DFT results

h-BN in P63/mmc, vacancy of B, at the measured lattice, charge -2, spin 1/2, about Cs symmetry, nucleus: B with 3 N at 1.44 to 1.46 Å, 3.8 Å from the atom with the most spin, mean of 2 alike
functional: r2SCAN on HSE06 geometries
remark: in a test radical the isotropic part was over 25% off the all-electron value
isotropic ¹¹B hyperfine coupling a: 5.37 MHz
axial ¹¹B hyperfine coupling b (A∥ = a + 2b): 0.77 MHz

low quartz (silicon(IV) oxide), B<sub>Si</sub>, charge +1, spin 1, about C2 symmetry, nucleus: B with 4 O at 1.41 to 1.47 Å, part of the defect, 1.47 Å from the atom with the most spin
functional: DD-PBE0 on HSE06 geometries
remark: a lower, rearranged state exists; HSE06, which gave the structure, may spread the hole too far
isotropic ¹¹B hyperfine coupling a: -21.7 MHz
axial ¹¹B hyperfine coupling b (A∥ = a + 2b): 1.19 MHz
quadrupole coupling eQVzz/h of ¹¹B: -1.02 MHz
net spin on the atom (in its Voronoi cell): -0.042 electrons